Simulation summary

amorphous In-Ga-Zn-O (In:Ga:Zn = 5:1:6), O atom (bonded to 2 In and 2 Zn at 1.97 to 2.18 Å), defect-free, quenched sample 2; HSE06 on r2SCAN geometries (remark: such values missed their lab check; a learned potential made the glass); ¹⁷O quadrupole coupling constant (C_Q) -1.65 MHz
metallic silver (space group Fm-3m), freestanding 1.51-nm-diameter nanowire oriented along the [110] direction, 30 atoms per repeat, 300 K, current along the wire; RPBE on rescaled r2SCAN geometries (remark: not checked against measurements); ballistic conductance for a Fermi level shift of -0.2 eV 19.8 G₀; ballistic conductance for a Fermi level shift of -0.1 eV 20.8 G₀; ballistic conductance for a Fermi level shift of +0.1 eV 22.0 G₀; ballistic conductance for a Fermi level shift of +0.2 eV 21.5 G₀
B_ad on free-standing ML h-BN; dielectric-dependent range-separated hybrid r2SCAN (remark: the conduction band edge is a weakly bound state; such values missed their lab check); (+/0) thermodynamic transition level below the conduction band edge 4.57 eV; (0/−) thermodynamic transition level below the conduction band edge 2.01 eV
amorphous Si₃₆N₂₂C₂₈H₅₄ (SiCN:H, [H] = 39 at.%), reaction Si-C + NH3 → Si-NH2 + H-C of one molecule with one Si-C bond, at one 1.9 Å bond picked as typical, with the attacked Si bonded to 1 N and 3 C, and the leaving C to 1 H and 3 Si at angles of 104°, 110° and 121° to the bond; r2SCAN+rVV10 (remark: not checked against measurements; the glass is a bond-switching model); pre-reactive complex energy relative to the separated reactants (free molecule and empty glass) 0.12 eV
α-cristobalite SiO₂(101) slab terminated by 4.9 single Si–OH groups per nm² of surface, etch step (*O)3GeF + HF(g) → (*O)2GeF2 + *OH (HF breaking the Ge-O back bond; Ge in place of the reacting Si atom), 1.63 nm² cell; r2SCAN+rVV10; change Δp in the outward component of the cell's electric dipole moment from the starting surface to the final state with products adsorbed -0.09 e Å
gas-phase reaction Hf(CH3O)3Cp + SiH(NH2)3 → HfH(CH3O)2Cp + Si(NH2)3(OCH3), second reactant: a molecular model of a hydride on nitride; surface modeled: silicon nitride; ωB97X-D3(BJ); ΔSr(T = 298 K, P = 1 bar) -5.3 J/(mol K); ΔZPE of reaction -0.9 kJ mol⁻¹
densified a-SiO₂ with one extra Cu atom, mean over cells' lowest sites; DD-PBE0 on r2SCAN geometries (remark: not checked against measurements; the glass is a bond-switching model); (2+/+) thermodynamic transition level above the valence band edge 3.23 eV; (+/−) thermodynamic transition level above the valence band edge 6.92 eV
(111)-oriented germanium in which every top surface atom carries one H atom, etch step (*Ge)3GeF + HCl(g) → (*Ge)2GeClF + *GeH (HCl breaking the Ge-Ge back bond), 1.25 nm² cell; transition-state theory on rev-vdW-DF2//r2SCAN+rVV10 (remark: r2SCAN+rVV10 missed its lab check on barriers); decadic logarithm of the barrier-crossing frequency per vacant site in s⁻¹ from the gas at 1 Torr and 25 °C -20.1; decadic logarithm of the barrier-crossing frequency per vacant site in s⁻¹ from the gas at 1 Torr and 250 °C -10.2; decadic logarithm of the barrier-crossing frequency per vacant site in s⁻¹ from the gas at 1 Torr and 600 °C -4.8; log10 of the rate constant in s⁻¹ for passage from the adsorbed state through the TS at 25 °C -15.3; log10 of the rate constant in s⁻¹ for passage from the adsorbed state through the TS at 250 °C -3.5; log10 of the rate constant in s⁻¹ for passage from the adsorbed state through the TS at 600 °C 2.8
the Σ15 (5-12)[11-2] symmetric tilt grain boundary in CsCl-type NiAl; r2SCAN + Landauer transport (remark: this method missed its lab check on pure metals' clean boundaries); resistance-area product 0.546 fΩ m²; ⟨R⟩, average electron reflection probability 35.6 %; Landauer conductance per unit cross-sectional area 0.6526 ×10¹⁵ S/m²
a-InZnO (In:Zn = 1:3), Zn atom (with a share of the trapped electrons; neighbours O at 1.95, 2.04 and 2.11 Å; nearest metal Zn at 2.48 Å; 1.89 Å from the defect) at an O vacancy holding one H (charge -1; as H on metal; the missing O was bonded to 1 In and 3 Zn; nearest metals Zn at 1.9 Å, Zn at 2.0 Å, Zn at 2.1 Å, In at 2.1 Å and Zn at 3.0 Å); DFT (r2SCAN) (remark: a learned potential made the glass; it may ionize in a larger cell; metals trap two of the electrons, and in HSE06 such forms are almost never as stable as charge +1); sphere-projected s population difference for the same atom (defective minus defect-free) 0.06
gaseous Si(NMe2)3(OEt)⁺, doublet, cation of: tris(dimethylamino)(ethoxy)silane; ωB97X-D3(BJ); center-to-ligand d_min(Si–N) 1.675 Å; maximum centre-to-ligand Si–N distance 1.769 Å; r(Si-O) 1.612 Å; smallest ∠(N–Si–N) 96 deg; largest nitrogen–silicon–nitrogen bond angle 112 deg; min ∠N-Si-O 104 deg
the gas-phase dissociative ionization e⁻ + MoCpBr2 → MoBr2⁺ + Cp + 2 e⁻; B2GP-PLYP-D3(BJ)//ωB97X-D3(BJ) (remark: not checked against measurements); thermochemical onset at 0 K 12.34 eV
clean copper (111) surface, bis(ethylcyclopentadienyl)ruthenium adsorbed on a full inhibitor layer of butylamine (bound by BuNH2 → C4H10N* + ½ H2; 6.1 per nm²), less one molecule per cell,, 1.48 nm² cell, gas at 10 Pa; transition-state theory on optB88-vdW//r2SCAN+rVV10 (remark: not checked against measurements; with estimated vibrations); log10 of the equilibrium site occupancy (fraction of sites) by the intact molecule at 250 °C, neglecting reactions -5.4
the reaction CH3CH* → CH3* + CH* on Ru(10-15); optB88-vdW//rev-vdW-DF2 (remark: not checked against measurements); ΔrE for separately adsorbed species -0.51 eV
near-interfacial oxygen vacancy in the SiO₂/Si(001) system, 0.0 Å into the Si from interface 1, total charge 0, reaction: Si-Si + H2 → Si-H + H-Si; r2SCAN+rVV10 (remark: one path at one site in one model; the products have a lower arrangement; not checked against measurements); final-state energy relative to the isolated neutral site and gas-phase H₂ 0.60 eV
gas-phase reaction Zr(NEtMe)4 + NH3 → Zr(NH2)(NEtMe)3 + HNEtMe; ωB97M(2)//PBE0-D3(BJ) (remark: not checked against measurements); ΔH_rxn at 298 K 2.9 kJ mol⁻¹
amorphous In-Ga-Zn-O (In:Ga:Zn = 1:1:2), O atom (neighbours Ga at 1.87 Å (which has 4 O), In at 2.09 Å (6 O), Zn at 2.12 Å (4 O), In at 2.29 Å (6 O); 3.66 Å from the defect) at interstitial H (charge -1; as H on metal; nearest metals Ga at 1.6 Å, Zn at 2.1 Å, Ga at 2.6 Å, Zn at 2.7 Å and Ga at 3.1 Å); r2SCAN ΔSCF (remark: not checked against measurements; a learned potential made the glass; usually not the lowest form at this charge; without the cell's charged background, about 0.2 eV higher per unit of positive charge); O 1s core-level shift (CLS) from the mean O binding energy in the pristine film -0.05 eV
Cl-terminated Si₀.₅Ge₀.₅(100)-(2×1) with one Cl per dimer atom, etch step (*Ge)(*Si)(*SiCl)GeCl + HCl(g) → (*Ge)(*SiCl)GeCl2 + *SiH (HCl breaking the Ge-Si back bond), at the Ge that starts bonded to Cl at 2.16, Si at 2.41, Si at 2.47 and Ge at 2.44 Å, whose 2.41 Å bond breaks, 1.22 nm² cell; rev-vdW-DF2//r2SCAN+rVV10 (remark: r2SCAN+rVV10 missed its lab check on barriers; a higher saddle may lie on the way; a lower path may exist; one random arrangement of the alloy; other bonds change too; the product probably lies well above its usual form); reverse barrier 0.74 eV
OH⁺ + Ca + 2e⁻ fragmentation channel of gas-phase Ca(OH) under electron ionization; B2GP-PLYP-D3(BJ)//ωB97X-D3(BJ) (remark: not checked against measurements); thermochemical onset at 0 K 16.92 eV
amorphous In-Ga-Zn-O (In:Ga:Zn = 2:1:1), O atom (neighbours Zn at 1.95 Å (which has 4 O), Zn at 2.01 Å (4 O), In at 2.04 Å (4 O), Zn at 2.34 Å (5 O); 3.06 Å from the defect) at an O vacancy (charge 0; the missing O was bonded to 3 In and 1 Zn; nearest metals Zn at 1.7 Å, In at 2.1 Å, In at 2.1 Å, In at 2.6 Å and In at 3.5 Å), 1 eV broadening, energy scale calibrated to ZnO's measured peak; LAK with a full core hole on r2SCAN geometries (remark: not checked against measurements; a learned potential made the glass); O K-edge absorption cross section at the 1st of 2 peaks 1.08 Mb; O K-edge XAS peak cross-section (peak 2 of 2) 0.57 Mb
aluminium (space group Fm-3m), interstitial B paired with interstitial N, 108-site supercell; DFT (r2SCAN) (remark: not checked against measurements; only an order of magnitude, with no vibrational entropy); common logarithm of the equilibrium pair formation constant at 100 °C (pairs over the product of unbound solutes, each normalised per host atom, at infinite dilution) 4.8; common logarithm of the equilibrium pair formation constant at 400 °C (pairs over the product of unbound solutes, each normalised per host atom, at infinite dilution) 3.2
low-density amorphous structure of InGaZnO₄ at 4.75 grams per cubic centimetre, O atom (bonded to 2 Ga and 1 Zn; 3.76 Å from the defect) at interstitial H (charge -1; as H on metal; nearest metals In at 1.7 Å, Zn at 3.2 Å, Ga at 3.4 Å, Ga at 3.7 Å and Zn at 3.8 Å); DFT (r2SCAN) (remark: such values missed their lab check; a learned potential made the glass; usually not the lowest form at this charge); ¹⁷O quadrupole coupling constant (C_Q) -4.42 MHz; electric field gradient asymmetry parameter 0.82
H in an interstitial site of the Σ3 (112)[1-10] symmetrical tilt boundary in CsCl-structured IrAl, most stable interstitial site, one solute atom per 0.88 nm²; DFT (r2SCAN) (remark: not checked against measurements); energy of the segregated solute minus that of the solute at an interstitial site in bulk IrAl -1.05 eV
zirconium(IV) carbide (space group Fm-3m), cleavage fracture on (211) planes, a cut that shares one atomic plane's atoms between the two sides, with C outermost on one side and Zr on the other; DFT (r2SCAN); longitudinal modulus along the plane normal 454 GPa